First-principles data

At the HSE06 fit to orders, Monte Carlo level, Mn6TeO12 (space group R-3) (transition: Néel) shows a Néel temperature from HSE06 energy mapping of 45 K.